Calculated properties

Within r2SCAN+rVV10, a neutral missing Ba atom (V(Ba)) in BaMg2N2 (space group P-3m1, #164) (Ba-rich regime) is found to have a ΔEf of 3.82 eV.
Within r2SCAN+U, a neutral missing O atom (V(O)) in ordered MgHf0.5Ti0.5O3 (space group R3, #146) (O-rich regime) is found to have a ΔEf of 6.59 eV.